Computed values

Task: estimate the PBEsol result for Zr$_2$Ta$_3$ in #166.
Answer: density of states within about 0.2 eV of the Fermi energy 1.640 states/eV per atom

Task: estimate the PBE result for LiAg$_2$Pb in #225.
Answer: density of states within about 0.2 eV of the Fermi energy 0.254 states/eV per atom and average Fermi velocity 9.725 10⁵ m/s

Task: estimate the revPBE result for ordered W$_{0.25}$Mo$_{0.75}$N in #164 (uniaxial ε_[0001] = -2.25%, ε$_⊥$ = 0).
Answer: density of states within about 0.2 eV of the Fermi energy 0.362 states/eV per atom

Task: estimate the LDA result for Li2CdPb in Fm-3m.
Answer: density of states within about 0.2 eV of the Fermi energy 0.311 states/eV per atom and average Fermi velocity 10.79 10⁵ m/s

Task: estimate the PBEsol result for ordered W$_{0.5}$Mo$_{0.5}$P$_{1.5}$As$_{0.5}$ in #8.
Answer: density of states within about 0.2 eV of the Fermi energy 0.176 states/eV per atom

Task: estimate the RPBE result for Cu$_6$GaBi in #187 ((0001) in-plane biaxial strain of +1%).
Answer: density of states within about 0.2 eV of the Fermi energy 0.305 states/eV per atom

Q: What does r2SCAN give for ordered HgS$_{0.5}$Te$_{0.5}$ in #129 (3 GPa)?
A: The density of states within about 0.2 eV of the Fermi energy is 0.441 states/eV per atom.

Q: What does PBE give for a sheet of TiVPbS6 (on the lattice of TiVSnS6)?
A: The density of states within about 0.2 eV of the Fermi energy is 0.354 states/eV per atom.